LaAg6Al6 [C2/m], neutral La interstitial, 26-atom cell, from the pure elements | GGA-PBEsol | defect formation energy 3.90 eV
GaAlAsSb [P1], neutral As-on-Al antisite (site 1 of 3), 36-atom cell, from the pure elements | vdW-DF2 (remark: doubtful: it includes the strain energy of another functional's geometry) | defect formation energy 2.39 eV
In2Al3N5 [C2], neutral N vacancy (next to 2 Al and 2 In), 30-atom cell, from the pure elements | r2SCAN+SOC (remark: doubtful: it includes the strain energy of another functional's geometry) | defect formation energy 3.78 eV
trigonal GaBAs2 [P3m1], neutral B_As (site 2 of 6), 48-atom cell, from the pure elements | vdW-DF-cx (remark: doubtful: it includes the strain energy of another functional's geometry) | defect formation energy 2.24 eV